Q: What does r2SCAN+rVV10 with HSE06 band edges give for the SrCl$_2$(110) [Fm$\bar{3}$m]/BaS$_3$(001) [P$\bar{4}$2$_1$m] heterointerface?
A: The valence band lineup (SrCl$_2$ measured from BaS$_3$) is -0.995 eV and the conduction band lineup (SrCl$_2$ measured from BaS$_3$) is 3.20 eV.

Q: What does r2SCAN+rVV10 with HSE06 band edges give for the WSe$_2$(0001) [P6$_3$/mmc]/La$_2$O$_3$(0001) [P$\bar{3}$m1] heterointerface?
A: The valence band lineup (WSe$_2$ measured from La$_2$O$_3$) is 1.09 eV and the conduction band lineup (WSe$_2$ measured from La$_2$O$_3$) is -2.77 eV.

Q: What does r²SCAN give for the (021) surface plane of scandium phosphide (Sc$_3$P) in Pnma, No. 62?
A: The work function φ is 3.21 eV.

Task: estimate the r²SCAN result for titanium beryllium oxide (Ti$_4$Be$_2$O) in Fd$\bar{3}$m, No. 227.
Answer: shear modulus 84 GPa and Young's modulus 213 GPa